Q: What does MACE-MPA-0 (machine-learned potential) give for a Rh-for-Bi substitution (site 2 of 2) in GeBi4Te7 (P-3m1, trigonal) (1 in 16) (remark: doubtful: it includes the strain energy of another functional's geometry)?
A: The substitution energy is 0.31 eV.

Q: What does revTPSS give for Cu substituting for Al (site 2 of 5) in CoAl7 (P2/m) (1 in 28) (remark: doubtful: it includes the strain energy of another functional's geometry)?
A: The substitution energy is -0.17 eV.

Task: estimate the r2SCAN result for a Cd-for-In substitution in Al4InAu3Ca2 (P-4m2, tetragonal) (1 in 4).
Answer: substitution energy 0.22 eV

Q: What does SevenNet-l3i5+D3(BJ) (machine-learned potential) give for a Si-for-C substitution in Y2CS (R-3m, rhombohedral) (1 in 7)?
A: The substitution energy is 0.57 eV.